Simulation summary

Crystal & Space group & Case & Method & Unit-cell edge length a [angstrom] & Length of lattice vector c [angstrom] & Average of the 5 shortest interatomic distances from the doping site [angstrom] & Atomic volume change ΔΩ/Ω$_0$ [%] \\
\hline
BGa$_2$LaRu$_2$ & P4/mmm, tetragonal & Cd substituting for Ga, 1-in-8 replacement & r2SCAN & 4.209 & 5.674 & 2.719 & 1.390 \\